Computed values

The (010) surface of Ag2InSn (P21/m) (9.8 Å film) was studied in PBEsol, where its average nearest-neighbour interatomic distance equals 2.865 Å, its slab thickness between the outermost nuclei equals 7.839 Å and its shortest interatomic distance d_min equals 2.815 Å. Within PBEsol, Li2MnCoP2 (P-4m2) is found to have a density of states within about 0.4 eV of the Fermi energy of 0.524 states/eV per atom. An isolated sheet of BiNbS2Se2 (Pm) (1-layer-thick film) was studied in PBE+D3(BJ), where its cleavage energy equals 0.4 J m⁻². Within rSCAN, a Pd_Ni center in rammelsbergite (NiAs2) (substitution level 1/8) (remark: doubtful: it includes the strain energy of another functional's geometry) is found to have an energy of substitution of 0.0 eV. Within PBEsol, ordered Ga0.5Al0.25In0.25P (Pm) is found to have a mass density of 3.921 g/cm³, an average nearest-neighbour interatomic distance of 2.379 Å, a cell length a of 7.862 Å, a b of 3.927 Å, a lattice parameter c of 11.12 Å and a conventional unit-cell parameter β of 90.08 °. The (10-10) surface plane of Tl2As2TiS6 (P-3) (film thickness 11.4 Å) was studied in PBE, where its E_surf equals 0.3 J m⁻². Within PBE, ordered ZrSi0.5Ge0.5 (Pmmm) is found to have a cell length a of 3.825 Å, a b of 3.962 Å, a lattice parameter c of 4.984 Å, a mass density of 6.226 g/cm³, an average nearest-neighbour interatomic distance of 2.754 Å and a mean Zr–neighbor distance (4 nearest neighbors) of 2.754 Å. N substituting for O (next to 4 Mg and 2 Zn) in Mg3ZnO4 (Pm-3m) (12.5% N) was studied in LAK (remark: doubtful: the moment doesn't fit the electron count, so bands are partly filled on this k-mesh), where its total spin moment per cell equals 0.824 μB and its largest single-site spin moment (m_max) equals 0.347 μB.